Simulation summary

With r²SCAN+rVV10, we obtain for a free-standing (210) slab of antipolar orthorhombic (Pbca) HfO2 with 5 cation layers (pristine surface, indexed using lattice parameters 10.0, 5.2 and 5.0 Å) (remark: not checked against measurements) an effective coordination number (ECN) in cation layer 1, counting from the face with higher E_vac of 4.6, an effective coordination number (ECN) in cation layer 2, counting from the face with higher E_vac of 6.7, an effective coordination number (ECN) in cation layer 3, counting from the face with higher E_vac of 6.9, an effective coordination number (ECN) in cation layer 4, counting from the face with higher E_vac of 6.7 and an effective coordination number (ECN) in cation layer 5, counting from the face with higher E_vac of 5.3.

Calculations on a free-standing Hf0.5Zr0.5O2 slab (parent phase: tetragonal P42/nmc, orientation: (100), cation layers: 8) (indexed with a = 3.6 Å, b = 3.6 Å, c = 5.2 Å, alternating Hf/Zr planes, +3% in-plane biaxial strain, unpassivated) with r²SCAN+rVV10 (remark: not checked against measurements; it may have no barrier to the lower form; only metastable) yield an effective coordination number in cation layer 1 from the surface, averaged over both faces of 4.8, an effective coordination number in cation layer 2 from the surface, averaged over both faces of 6.0, an effective coordination number in cation layer 3 from the surface, averaged over both faces of 6.85 and an effective coordination number in cation layer 4 from the surface, averaged over both faces of 6.4.

Calculations on a free-standing (111) film of 5 cation layers cut from monoclinic (P21/c) ZrO2 (at -1.5% biaxial strain, bare) with r²SCAN+rVV10 (remark: not checked against measurements) yield an effective coordination number in cation layer 1 from the surface, averaged over both faces of 5.6, an effective coordination number in cation layer 2 from the surface, averaged over both faces of 6.7 and an effective coordination number in cation layer 3 from the surface, averaged over both faces of 6.7.